rock-salt LiI
functional: hybrid DFT (HSE06)
calculated Eg^dir: 5.35 eV
measured: band gap 6.1 eV (NaCl structure)

trigonal silver aluminum oxide (Ag2AlO2) [P-3m1, #164]
functional: r²SCAN, for the best-conducting or the mean polarisation
threshold energy for interband transitions to give ε″ = 1 (most conductive or averaged polarisation): 0.70 eV

Ti2CuSn4 [P4/mbm]
functional: DFT (r2SCAN)
crystal density: 7.21 g/cm³
formation energy with respect to competing phases: 83 meV per atom
atomization energy per atom: 3.89 eV/atom
density of states at the Fermi energy: 0.31 per eV per atom

orthorhombic Cd4PTe2I [Pmn21, #31]
functional: r²SCAN+rVV10
G: 12 GPa
Young's modulus E: 32 GPa

Cu3Hf2Nb2O12 [Pn-3]
functional: r²SCAN+U
G: 104 GPa
Young's modulus E: 270 GPa

rhombohedral ZnNi(BO3)2 [R-3, #148], (10-14)-oriented surface, spin-restricted
functional: DFT (r2SCAN)
γ_surf: 1.00 J m⁻²

Cu3ZrTeI5 [Cm]
functional: r²SCAN+rVV10
net spin moment: 0.00 μB per atom

orthorhombic MoNCl [Pmmn, #59]
functional: DFT (r2SCAN)
calculated band gap: 0.00 eV

orthorhombic SrRuO3, double counting: fixed, bands: r2scan, kelvin: 600
functional: r²SCAN+DMFT at 600 K with a fixed double counting
relative change in resistivity for a tenfold reduction in the assumed scattering rate: 25 %
paramagnetic DMFT electronic thermal conductivity at 600 K: 5.9 W/(m K)

cubic calcium hafnium nitride (CaHf3N4) [Pm-3m, #221]
functional: DFT (r2SCAN)
crystal density: 10.93 g/cm³
formation energy with respect to competing phases: 95 meV per atom
atomization energy per atom: 6.82 eV/atom
density of states at the Fermi energy: 0.18 per eV per atom

tetragonal BaCd(O2)2 [I41/a, #88]
functional: r²SCANh
ε∞: 3.31
lowest Γ-point optical vibrational wavenumber: -123 cm^-1
ω_max(Γ) with LO–TO splitting: 785 cm^-1

monoclinic lithium calcium nickel oxide (LiCa3Ni8O16) [Pm, #6]
functional: DFT (r2SCAN)
cell volume per atom: 9.4 Å³ per atom

rhombohedral Be4AlAsSe4 [R3m, #160]
functional: DFT (r2SCAN)
cell volume per atom: 18.5 Å³ per atom

monoclinic Hg2GeSe4 [Pc, #7], (010)-oriented surface
functional: r²SCAN+rVV10
VBM depth below vacuum: 5.79 eV

tetragonal tin sulfide (SnS) [P4/nmm, #129]
functional: optB86b-vdW
net spin moment: 0.00 μB per atom

Ca3Sc4O8 [P4332], (211) surface
functional: DFT (r2SCAN)
γ_surf: 1.11 J m⁻²